Calculated properties

When an In atom (with a share of the trapped electrons; neighbours O at 2.08, 2.12 and 2.15 Å; nearest metal In at 2.96 Å; 5.43 Å from the defect) at interstitial H (charge -1; as a hydroxyl; nearest metals Ga at 2.5 Å, In at 2.6 Å, Zn at 2.8 Å, In at 3.0 Å and In at 3.1 Å) in a-InGaZnO$_{4}$ at a low density of 5.24 g/cm³ is calculated with r2SCAN (remark: a learned potential made the glass; metals trap two of the electrons, and in HSE06 such forms are almost never as stable as charge +1), the number of s electrons gained within the atom's sphere on introducing the defect is 0.12. We ran r2SCAN on an In atom (with a share of the trapped electrons; neighbours O at 2.08, 2.13, 2.20 and 2.24 Å; nearest metal Zn at 2.85 Å; 2.09 Å from the defect) at an O vacancy (charge 0; the missing O was bonded to 3 In; nearest metals In at 2.0 Å, In at 2.1 Å, In at 2.3 Å, In at 2.9 Å and Zn at 3.2 Å) in amorphous oxide with a metal composition of In:Ga:Zn = 10:1:1 (remark: a learned potential made the glass; it may ionize in a larger cell) and found that its number of s electrons gained within the atom's sphere on introducing the defect is 0.07. We ran r2SCAN on an In atom (with a share of the trapped electrons; neighbours O at 2.20, 2.21, 2.23, 2.26 and 2.39 Å; nearest metal Zn at 2.88 Å; 1.75 Å from the defect) at an O vacancy (charge 0; the missing O was bonded to 2 In and 2 Zn; nearest metals In at 1.7 Å, Zn at 2.3 Å, In at 2.5 Å, Zn at 2.6 Å and Zn at 3.1 Å) in amorphous In-Zn oxide (In:Zn = 1:3) (remark: a learned potential made the glass; it may ionize in a larger cell; includes a lasting rearrangement of the glass) and found that its number of s electrons gained within the atom's sphere on introducing the defect is 0.12. When a Zn atom (with a share of the trapped electrons; neighbours O at 1.89, 1.92 and 2.05 Å; nearest metal Zn at 2.77 Å; 2.34 Å from the defect) at interstitial H (charge -1; as a hydroxyl; nearest metals Zn at 2.3 Å, Zn at 2.3 Å, In at 2.5 Å, Zn at 2.6 Å and Zn at 2.6 Å) in amorphous In-Zn oxide (In:Zn = 1:5) is calculated with r2SCAN (remark: a learned potential made the glass; it may ionize in a larger cell; metals trap two of the electrons, and in HSE06 such forms are almost never as stable as charge +1; includes a lasting rearrangement of the glass), the number of s electrons gained within the atom's sphere on introducing the defect is 0.05. When an In atom (with a share of the trapped electrons; neighbours O at 2.15, 2.21, 2.24 and 2.35 Å; nearest metal Ga at 2.71 Å; 4.44 Å from the defect) at an O vacancy holding one H (charge -1; as H on metal; the missing O was bonded to 2 In and 2 Ga; nearest metals Ga at 1.8 Å, Ga at 2.2 Å, In at 2.3 Å, In at 2.3 Å and Ga at 3.4 Å) in amorphous oxide with a metal composition of In:Ga:Zn = 4:1:1 is calculated with r2SCAN (remark: a learned potential made the glass; the structure isn't a minimum in HSE06; it may ionize in a larger cell; metals trap two of the electrons, and in HSE06 such forms are almost never as stable as charge +1), the number of s electrons gained within the atom's sphere on introducing the defect is 0.16. When a Ga atom (with a share of the trapped electrons; neighbours O at 1.89, 1.95 and 2.02 Å; nearest metal Zn at 2.52 Å; 1.55 Å from the defect) at an O vacancy (charge 0; the missing O was bonded to 1 Ga and 3 Zn; nearest metals Zn at 1.5 Å, Ga at 1.5 Å, Zn at 2.0 Å, Zn at 2.3 Å and Zn at 3.4 Å) in amorphous oxide with a metal composition of In:Ga:Zn = 1:3:6 is calculated with r2SCAN (remark: a learned potential made the glass), the number of s electrons gained within the atom's sphere on introducing the defect is 0.12. We ran r2SCAN on a Ga atom (with a share of the trapped electrons; neighbours O at 1.85, 1.86 and 1.90 Å; nearest metal Ga at 2.34 Å; 5.69 Å from the defect) at interstitial H (charge -1; as a hydroxyl; nearest metals Ga at 2.5 Å, In at 2.7 Å, In at 3.0 Å, In at 3.0 Å and In at 3.3 Å) in amorphous oxide with a metal composition of In:Ga:Zn = 3:1:1 (remark: a learned potential made the glass; it may ionize in a larger cell; metals trap two of the electrons, and in HSE06 such forms are almost never as stable as charge +1; includes a lasting rearrangement of the glass) and found that its number of s electrons gained within the atom's sphere on introducing the defect is 0.07. We ran r2SCAN on an In atom (with a share of the trapped electrons; neighbours O at 2.18, 2.21 and 2.21 Å; nearest metal Zn at 2.65 Å; 3.98 Å from the defect) at an O vacancy holding one H (charge -1; as H on metal; the missing O was bonded to 2 In and 2 Zn; nearest metals Zn at 1.8 Å, Zn at 1.9 Å, In at 2.1 Å, In at 2.5 Å and Zn at 3.6 Å) in amorphous In-Ga-Zn oxide (In:Ga:Zn = 4:2:3) (remark: a learned potential made the glass; it may ionize in a larger cell; metals trap two of the electrons, and in HSE06 such forms are almost never as stable as charge +1) and found that its number of s electrons gained within the atom's sphere on introducing the defect is 0.22.